[B2GP-PLYP-D3(BJ)//ωB97X-D3(BJ)] gas-phase dissociation GaH3(OMe2) → GaH3 + Me2O (remark: not checked against measurements): bond strength (BDE, 0 K) = 0.68 eV
[PBE0-D3(BJ)//ωB97X-D3(BJ)] the gas-phase dissociation MgO → Mg + O (remark: not checked against measurements): bond strength (BDE, 0 K) = 2.29 eV
[ωB97M-V//ωB97X-D3(BJ)] gas-phase dissociation AlCl(NMe3) → AlCl + NMe3 (remark: not checked against measurements): bond strength (BDE, 0 K) = 0.59 eV
[r²SCAN-D4//ωB97X-D3(BJ)] dissociation of BH2Br into BH2 and Br in the gas phase (remark: not checked against measurements): bond strength (BDE, 0 K) = 4.50 eV
[r²SCAN-D4//ωB97X-D3(BJ)] dissociation of HfCl3(OAc) into HfCl2(OAc) and Cl in the gas phase (remark: not checked against measurements): bond strength (BDE, 0 K) = 5.22 eV
[B2GP-PLYP-D3(BJ)//ωB97X-D3(BJ)] gas-phase dissociation CH2FCF2 → CH2=CF2 + F, parent molecule: 1,1,2-trifluoroethyl radical (remark: not checked against measurements): bond strength (BDE, 0 K) = 1.95 eV
[ωB97M-V//ωB97X-D3(BJ)] gas-phase dissociation BCl2(dmp) → BCl(dmp) + Cl, dmp: 3-dimethylaminopropyl (remark: not checked against measurements): bond strength (BDE, 0 K) = 5.19 eV
[ωB97M-V//ωB97X-D3(BJ)] gas-phase Co(NH2)2 fragmentation yielding Co(NH2) and NH2 (remark: not checked against measurements; spin-contaminated): bond strength (BDE, 0 K) = 3.46 eV
[PBE0-D3(BJ)//ωB97X-D3(BJ)] the gas-phase dissociation MnOCl2 → MnCl2 + O (remark: not checked against measurements): bond strength (BDE, 0 K) = 2.29 eV
[ωB97M-V//ωB97X-D3(BJ)] the gas-phase dissociation FeBr2(CO) → FeBr2 + CO (remark: not checked against measurements): bond strength (BDE, 0 K) = 0.50 eV
[B2GP-PLYP-D3(BJ)//ωB97X-D3(BJ)] the gas-phase dissociation InMe2(CH2Ph) → InMe(CH2Ph) + CH3 (remark: not checked against measurements): bond strength (BDE, 0 K) = 2.58 eV
[B2GP-PLYP-D3(BJ)//ωB97X-D3(BJ)] the gas-phase dissociation Ni(CO)(PH3) → Ni(CO) + PH3 (remark: not checked against measurements): bond strength (BDE, 0 K) = 1.70 eV
[ωB97M-V//ωB97X-D3(BJ)] the gas-phase dissociation Co(allyl) → Co + allyl (remark: not checked against measurements): bond strength (BDE, 0 K) = 1.96 eV
[ωB97M-V//ωB97X-D3(BJ)] the gas-phase dissociation Co(MeCp)H → CoH + MeCp (remark: not checked against measurements): bond strength (BDE, 0 K) = 3.11 eV
[PBE0-D3(BJ)//ωB97X-D3(BJ)] the gas-phase dissociation WCp2H2 → WCpH2 + Cp (remark: not checked against measurements; a ground state's spin is unsure): bond strength (BDE, 0 K) = 5.43 eV
[CCSD(T)//ωB97X-D3(BJ)] dissociation of Si(O)H2 into SiH2 and O in the gas phase (remark: not checked against measurements): bond strength (BDE, 0 K) = 6.24 eV